{"compound": "WRe2Se4", "space_group": "P-1", "method": "r2SCAN meta-GGA", "ρ [g/cc]": 9.56, "decomposition energy ΔEd (compound minus competing phases) [meV atom⁻¹]": -37, "cohesion energy [eV/atom]": 5.24}
{"compound": "BaPtIn2", "space_group": "#63", "method": "r2SCAN meta-GGA", "ρ [g/cc]": 8.61, "decomposition energy ΔEd (compound minus competing phases) [meV atom⁻¹]": -40, "cohesion energy [eV/atom]": 3.91, "D(EF) [per eV per atom]": 0.41}
{"compound": "Ba2YPaO6", "space_group": "#148", "method": "r²SCAN+rVV10", "ρ [g/cc]": 6.92, "cohesion energy [eV/atom]": 6.97}
{"compound": "HoAgSiO4", "space_group": "Pnma", "method": "r2SCAN meta-GGA", "ρ [g/cc]": 6.44}
{"compound": "Sr2PdC3", "space_group": "#156", "method": "r2SCAN meta-GGA", "ρ [g/cc]": 4.18, "cohesion energy [eV/atom]": 5.33, "D(EF) [per eV per atom]": 0.284}
{"compound": "RaPdPtO4", "space_group": "#62", "method": "r2SCAN meta-GGA", "ρ [g/cc]": 8.69, "decomposition energy ΔEd (compound minus competing phases) [meV atom⁻¹]": 44, "cohesion energy [eV/atom]": 4.55}
{"compound": "ordered VGa0.5Al2.5", "space_group": "#123", "method": "r2SCAN meta-GGA", "ρ [g/cc]": 4.41, "decomposition energy ΔEd (compound minus competing phases) [meV atom⁻¹]": -4, "cohesion energy [eV/atom]": 4.09, "D(EF) [per eV per atom]": 0.15}
{"compound": "Cs4MoO5", "space_group": "#5", "method": "r2SCAN meta-GGA", "ρ [g/cc]": 5.00, "decomposition energy ΔEd (compound minus competing phases) [meV atom⁻¹]": 12, "cohesion energy [eV/atom]": 4.23}
{"compound": "HoP", "space_group": "Fm-3m", "measured": "density = 7.304 g/cm³ (X-ray)", "method": "r2SCAN meta-GGA", "ρ [g/cc]": 7.27, "decomposition energy ΔEd (compound minus competing phases) [meV atom⁻¹]": -275, "D(EF) [per eV per atom]": 0.08}
{"compound": "NaAlSiSe4", "space_group": "#23", "method": "r²SCAN+rVV10", "ρ [g/cc]": 3.60, "decomposition energy ΔEd (compound minus competing phases) [meV atom⁻¹]": -21, "cohesion energy [eV/atom]": 3.86}
{"compound": "Na3Bi4", "space_group": "I-43d", "method": "r²SCAN+rVV10", "ρ [g/cc]": 7.14, "decomposition energy ΔEd (compound minus competing phases) [meV atom⁻¹]": 188, "cohesion energy [eV/atom]": 2.08, "D(EF) [per eV per atom]": 0.31}
{"compound": "KI3Cl2", "space_group": "C2", "method": "r²SCAN+rVV10", "ρ [g/cc]": 3.72, "cohesion energy [eV/atom]": 2.17}